[rev-vdW-DF2] H-transfer step from adsorbed CH₃CH₂C to the Ru(101̄1) surface, CH₃CH₂C* → CH₃CHC* + H*: C-H separation at the saddle point for the dissociating bond = 1.67 Å, modulus of the imaginary harmonic frequency of the transition structure on a rigid slab = 767 1/cm, net Bader charge of the adsorbate at the transition state = -0.57 e, ΔE_ZPE‡ for the forward reaction = -0.15 eV